Simulation summary

Calculations on a Zn atom (bonded to 5 O; 2.23 Å from the defect) at interstitial H (charge +1; as a hydroxyl; nearest metals Zn at 2.2 Å, Ga at 2.4 Å, In at 2.7 Å, Ga at 2.8 Å and In at 2.9 Å) in glassy InGaZnO4 with r2SCAN (remark: not checked against measurements; a learned potential made the glass; without the cell's charged background, about 0.2 eV higher per unit of positive charge; with the core hole its sign may differ) yield an initial-state Zn 1s core-level shift (CLS) from the mean Zn binding energy in the defect-free film of -0.37 eV and an initial-state Zn 1s core-level binding energy shift relative to the same atom in the defect-free structure of 0.08 eV.